## Cu(111) (one adatom), added Cu atom (originally bonded to 3 Cu) carrying 1 HCOO, 1.37 nm² cell
r2SCAN+rVV10 results
Bader charge of the Cu atom: 0.34 e
total Bader charge of the ligands: -0.68 e
outward displacement of the Cu atom: -0.01 Å
length of the Cu atom's shortest bond to the surface: 2.36 Å
number of the Cu atom's remaining bonds to the surface: 3

## monoclinic Ga2O3, copper interstitial
r²SCAN results
Bader charge of the Cu atom (defect charge +3): 1.39 e
Bader charge of the Cu atom (defect charge +2): 1.06 e
Bader charge of the Cu atom (defect charge +1): 0.62 e

## cubic BAs (space group F-43m, #216), copper replacing boron
r²SCAN results
Bader charge of the Cu atom (defect charge 0): 0.07 e
Bader charge of the Cu atom (defect charge -2): 0.00 e

## hawleyite (CdS), copper replacing cadmium
r²SCAN results
Bader charge of the Cu atom (defect charge -1): 0.55 e